bare tungsten(110), reaction HfCp(OMe)3 → C8H13HfO3* + H* (by C-H scission; HfCp(OMe)3 = (cyclopentadienyl)trimethoxohafnium) at a full inhibitor layer of acetic acid (bound by AcOH → C2H3O2* + ½ H2; 7.4 per nm²), less one molecule per cell,, in-plane cell area 1.48 nm²
functional: r²SCAN+rVV10
remark: not checked against measurements; other bonds change too
reaction energy with the products still adsorbed, referenced to the separated reactants: -0.48 eV

gaseous MoF3Cl3, name: trichlorotrifluoromolybdenum
functional: PBE0-D3(BJ)//ωB97X-D3(BJ)
remark: not checked against measurements
ionisation energy (vertical): 11.47 eV
IE_ad: 10.58 eV
vertical electron affinity (VEA): 4.35 eV
adiabatic electron affinity EA_ad: 4.65 eV
anion vertical electron detachment energy (VEDE): 4.85 eV

interstitial H in non-crystalline In-Zn oxide of metal ratio In:Zn = 1:1, E_F at the CBM, referenced to ½H2
functional: HISS
remark: a learned potential made the glass; not checked against measurements
formation energy standard deviation among defect sites, charge +1: 0.23 eV

SiO2 (silica) in #152, α-quartz phase, (0001) biaxial tension with equal in-plane strains, zero out-of-plane normal stress
functional: RPBE
average biaxial true stress at 20% equibiaxial strain: 27.2 GPa
average biaxial true stress at 22% equibiaxial strain: 30.2 GPa
average biaxial true stress at 24% equibiaxial strain: 33.2 GPa
average biaxial true stress at 26% equibiaxial strain: 36.3 GPa
average biaxial true stress at 28% equibiaxial strain: 39.3 GPa
average biaxial true stress at 30% equibiaxial strain: 42.1 GPa

the reaction cyclo[C(CH2CH3)CH2CH2CH2CH]* → cyclo[C(CH2CH3)CH2CH2CHCH]* + H* on Al/Ni-terminated NiAl(110)
functional: harmonic transition-state theory on r²SCAN+rVV10//rev-vdW-DF2
remark: the same calculation in rev-vdW-DF2 missed its lab check on barriers
log10(k_f/s⁻¹) at 200 °C: 2.7
log10(k_f/s⁻¹) at 300 °C: 4.5
log10(k_f/s⁻¹) at 400 °C: 5.8
log10 of the backward rate constant in site⁻¹ s⁻¹ at 300 °C and unit coverages: 8.2
log10 of the reactive sticking coefficient at 300 °C: -6.0

β-Si3N4(0001) with 6.0 OH and 6.0 NH per nm², (ethylcyclopentadienyl)(pyrrolyl)ruthenium adsorbed, 1.50 nm² cell
functional: transition-state theory on r²SCAN+rVV10
remark: not checked against measurements; the slab has a lower form
Arrhenius parameter E_a of molecular desorption at 250 °C: 0.97 eV
log10 of the desorption prefactor of the molecularly adsorbed species in s⁻¹ at 250 °C: 18.3
log10 of the rate coefficient for molecular desorption in s⁻¹ at 150 °C: 6.7
log10 of the rate coefficient for molecular desorption in s⁻¹ at 250 °C: 9.0
log10 of the rate coefficient for molecular desorption in s⁻¹ at 350 °C: 10.4
log10 of the rate coefficient for molecular desorption in s⁻¹ at 450 °C: 11.5

the gas-phase reaction SiH3CH3 → SiHCH3 + H2
functional: r²SCAN-D4//PBE0-D3(BJ)
remark: the same calculation in ωB97M-V missed its lab check on main-group barriers; the saddle lies below the separated products
ΔH‡_298 (single step): 239.6 kJ/mol

monoclinic hafnium oxide, Ti replacing Hf, charge -1, spin 1/2, about C1 symmetry, nucleus: Ti with 7 O at 2.03 to 2.32 Å, part of the defect and with the most spin
functional: HSE06 hybrid DFT
remark: transition-metal guests' couplings missed their lab check; much of the isotropic part may be the PAW potential's error; the orbital term is left out, and may be large
⁴⁷Ti principal hyperfine coupling constant (smallest in magnitude): 14.3 MHz
⁴⁷Ti hyperfine matrix eigenvalue with the second-largest absolute value: 39.1 MHz
largest-magnitude principal value of the ⁴⁷Ti hyperfine tensor: 76.9 MHz
core-polarization contribution to the ⁴⁷Ti isotropic hyperfine coupling: 61.6 MHz

3C-SiC in F-43m, Cr on Si's site, charge +2
functional: HSE06 hybrid DFT
remark: from a small supercell, whose images affect the defect strongly
on-site IFC of Cr (isotropic): 31.0 eV/Å²

RuAl (ruthenium aluminide) in #221, Cr replacing Ru
functional: PBEsol + defect scattering theory
remark: not checked against measurements
dilute-limit defect resistivity per at.%: 3.79 μΩ cm per at.%

gas-phase reaction TaCl4(NC4H8) → TaCl4 + NC4H8, NC4H8: pyrrolidino
functional: r²SCAN-D4//PBE0-D3(BJ)
remark: not checked against measurements
BDE_298: 301.3 kJ/mol

clean GaAs(110) with adsorbed HCl, coverage 0.74 per nm², reacted: split into Cl (on Ga) and H (on As), 1 Cl-H bond opened
functional: HSE06-D3//r²SCAN+rVV10
remark: the same calculation in r2SCAN+rVV10 missed its lab check; other products may be lower
reactive adsorption energy relative to the gas-phase molecule (negative = exothermic): -1.11 eV

Ge(OH)2F-OSiH3 + F⁻(aq) (Ge–O cleavage, SiGe oxide cluster model), extra explicit waters: 3, etchant: 1 M, mechanism: associative
functional: ωB97M-V/C-PCM//B3LYP-D4
remark: this method missed its lab check; the change with temperature is unreliable
common logarithm of the transition-state theory (TST) rate per bond per second in 1 molar etchant at 80 °C: 4.2

one added water molecule (whole or as two hydroxyls) in amorphous In-Zn oxide (In:Zn = 1:2), Fermi level at the conduction band minimum, against water vapour
functional: HSE06 hybrid DFT
remark: a learned potential made the glass; not checked against measurements, and a related check on crystals missed; without dispersion
standard deviation over sites beside voids of the formation energy (charge 0, as two hydroxyls): 0.35 eV
standard deviation over sites beside voids of the formation energy (charge 0, as a whole molecule): 0.27 eV

hcp Ru(0001) / Si-terminated fluorite NiSi2(111) junction, layers listed bottom to top, 13:7 commensurate supercell, up to 1.7% strain, close-packed directions misaligned by 5° between successive crystals
functional: r2SCAN meta-GGA
remark: an idealized interface
net Bader charge of the lower Ru normalized to interface area: -2.6 e/nm²
upper-NiSi2 net Bader charge per unit area: 2.6 e/nm²

intermetallic Re2Al in #139, Al interstitial, Al-Re dumbbell centred on the Re sublattice, lowest-energy variant found
functional: RPBE + dilute-defect thermodynamics with r²SCAN vibrations
remark: not checked against measurements
log10 of the equilibrium defect concentration per lattice site at 400 °C in the stoichiometric crystal: -51.0
log10 of the equilibrium defect concentration per lattice site at 400 °C with 0.2 at.% excess Al: -46.5
log10 of the equilibrium defect concentration per lattice site at 400 °C with 0.2 at.% excess Re: -55.6